First-principles data

monoclinic Be2LiNa3S4 (space group Cm, No. 8) was studied in r²SCAN, where its max. Γ phonon freq. (computed cell) equals 582.0 cm-1 and its ΔH_mix relative to Na2BeS2 (Ibam) and Li2BeS2 (Ibam) equals 13.97 meV per atom. GaAl3As2PSb (space group Pm) was studied in LDA, where its max. Γ phonon freq. (computed cell) equals 411.3 cm-1. tetragonal NiCo2LaC (space group P4/mmm, No. 123) was studied in PET-OMat-S (machine-learned potential), where its max. Γ phonon freq. (computed cell) equals 485.0 cm-1. Within PET-OMat-S+D3(BJ) (machine-learned potential), orthorhombic Mg3STe2 (space group Imm2, No. 44) is found to have a max. Γ phonon freq. (computed cell) of 339.0 cm-1. monoclinic Te4As3PSe2 (space group Cm, No. 8) was studied in r²SCAN+D3(BJ), where its max. Γ phonon freq. (computed cell) equals 269.9 cm-1. Pt4Au (space group C2/m) was studied in EAM (force field), where its max. Γ phonon freq. (computed cell) equals 157.0 cm-1. monoclinic In3Hg3AsP2Se3 (space group Cm, No. 8) was studied in r²SCAN, where its max. Γ phonon freq. (computed cell) equals 326.0 cm-1 and its ΔH_mix relative to HgInAsSe (R3m) and HgInPSe (R3m) equals 0.263 meV per atom. Within PET-OMat-S (machine-learned potential), orthorhombic Co3Ta (space group Fmmm, No. 69) is found to have a max. Γ phonon freq. (computed cell) of 234.0 cm-1. Within HSE, AgIn2Ga3S4Se4 (space group P2) is found to have a max. Γ phonon freq. (computed cell) of 348.1 cm-1 and a ΔH_mix relative to AgIn5S4Se4 (P-42m) and AgGa5S4Se4 (P-42m) of 10.33 meV per atom. Within r²SCAN, Mg3HgS2SeTe (space group Cm) is found to have a max. Γ phonon freq. (computed cell) of 327.6 cm-1 and a ΔH_mix relative to Hg4S2SeTe (Cm) and Mg4S2SeTe (Cm) of 31.39 meV per atom. Within CAM-B3LYP, monoclinic BiLaRb2TeS3 (space group Pm, No. 6) is found to have a max. Γ phonon freq. (computed cell) of 255.7 cm-1 and a ΔH_mix relative to Rb2LaBiTe4 (P2/m) and Rb2LaBiS4 (P2/m) of 7.766 meV per atom. orthorhombic Mg4STeSe2 (space group Amm2, No. 38) was studied in HSE, where its max. Γ phonon freq. (computed cell) equals 318.9 cm-1 and its ΔH_mix relative to Mg4STe3 (Amm2) and Mg4SSe3 (Amm2) equals 17.05 meV per atom. monoclinic WMoMg2Se8 (space group C2, No. 5) was studied in rVV10, where its max. Γ phonon freq. (computed cell) equals 310.3 cm-1. Within r²SCAN, monoclinic Ca2BaI2Br4 (space group C2, No. 5) is found to have a max. Γ phonon freq. (computed cell) of 206.6 cm-1 and a ΔH_mix relative to BaCa2Br6 (P-31m) and BaCa2I6 (P-31m) of -0.944 meV per atom. triclinic Hg2Cd2MgO5 (space group P1, No. 1) was studied in r²SCAN, where its max. Γ phonon freq. (computed cell) equals 520.3 cm-1. Within r²SCAN, cubic MgBaGe (space group F-43m, No. 216) is found to have a max. Γ phonon freq. (computed cell) of 198.3 cm-1 and a ΔH_mix relative to Mg2Ge (Fm-3m) and Ba2Ge (Fm-3m) of 59.97 meV per atom.